Calculated properties

[ωB97M-V/C-PCM//B3LYP-D4] the aqueous cleavage of the Si-Ge bond of Si(GeH3)(OH)2-GeH3 (a cluster model of SiGe) by HF with HCl, 3 further explicit waters, etchant at 1 mol/L, its parts already together, an alternative to the lowest path found, associative path (remark: this method missed its lab check; ωB97M-V's barriers for Ge and SiGe are far above those from measured etch rates): maximum Gibbs energy rise from the reactants or any minimum to a later transition state at 25 °C = 93.3 kJ/mol
[ωB97M-V/SMD//B3LYP-D4] aqueous oxidation of the Si-Si bond of Si(SiH3)(PH2)(OH)-SiH3 (a cluster model of silicon with phosphorus) by H2O2, 3 additional explicit water molecules, 1 M etchant, stepwise oxidation, alternative to the lowest pathway found (remark: this method missed its lab check): maximum Gibbs energy rise from the reactants or any minimum to a later transition state at 25 °C = 112.5 kJ/mol
[ωB97M-V/C-PCM//B3LYP-D4] cleavage of the Hf–O bond by H3PO4 in water for the Hf(OH)2F-OHf(OH)3 cluster model of HfO2, 3 additional explicit water molecules, 1 M etchant, pathway in which the metal first binds the incoming group (remark: this method missed its lab check; the metal has fewer neighbors than in many solids, so may react far more easily than its film; the metal may hold too few waters; ωB97M-V's barriers on metals are below measured ones; forms with a further bridge, which can be much lower, were left out): maximum Gibbs energy rise from the reactants or any minimum to a later transition state at 25 °C = 89.0 kJ/mol, log10 k (Eyring, per bond, k in s⁻¹, 25 °C, 1 M etchant) = -2.8
[ωB97M-V/C-PCM//B3LYP-D4] aqueous cleavage of the Si-O bond of C8H24O4Si4 (SMILES C[Si]1(C)O[Si](C)(C)O[Si:1](C)(C)[O:2][Si](C)(C)O1, between its mapped atoms) by OH⁻, explicit solvation by 3 further H2O, 1 mol dm⁻³ etchant, by an associative mechanism (remark: this method missed its lab check): maximum Gibbs energy rise from the reactants or any minimum to a later transition state at 25 °C = 88.1 kJ/mol, log10 k (Eyring, per bond, k in s⁻¹, 25 °C, 1 M etchant) = -2.6
[ωB97M-V/SMD//B3LYP-D4] Si–N bond-breaking reaction between HF and Si(NH2)2F-NHSiH3 (silicon nitride in the cluster approximation) under aqueous conditions, 6 additional explicit waters, etchant concentration 1 mol/L, associative mechanism, alternative to the lowest-energy path located (remark: this method missed its lab check; ωB97M-V's Si-N barriers are far below those from measured etch rates): maximum Gibbs energy rise from the reactants or any minimum to a later transition state at 25 °C = 53.0 kJ/mol
[r2SCAN-D4/SMD//B3LYP-D4] the aqueous cleavage of the Si-Ge bond of Si(OSiH3)2(GeH3)-GeH3 (a cluster model of SiGe under its native oxide) by HF, 3 further explicit waters, etchant at 1 mol/L, associative path (remark: this method missed its lab check; ωB97M-V's barriers for Ge and SiGe are far above those from measured etch rates): maximum Gibbs energy rise from the reactants or any minimum to a later transition state at 25 °C = 59.7 kJ/mol, log10 k (Eyring, per bond, k in s⁻¹, 25 °C, 1 M etchant) = 2.3
[LC-ωPBE-D3(BJ)/SMD//B3LYP-D4] the aqueous cleavage of the Si-N bond of Si(NH2)2F-NHSiH3 (a cluster model of silicon nitride) by water (helped by ethylenediamine), 3 further explicit waters, etchant at 1 mol/L, an alternative to the lowest path found, associative path (remark: this method missed its lab check; ωB97M-V's Si-N barriers are far below those from measured etch rates): maximum Gibbs energy rise from the reactants or any minimum to a later transition state at 25 °C = 63.9 kJ/mol
[r2SCAN-D4/SMD//B3LYP-D4] aqueous cleavage of the Si-Si bond of SiH(OSiH3)(SiH3)-SiH3 (a cluster model of silicon's native oxide) by F⁻, 3 additional explicit waters, etchant concentration 1 mol/L, associative mechanism, alternative to the lowest-energy path located (remark: this method missed its lab check; rough, as a constrained structure stands in for a saddle): maximum Gibbs energy rise from the reactants or any minimum to a later transition state at 25 °C = 67.3 kJ/mol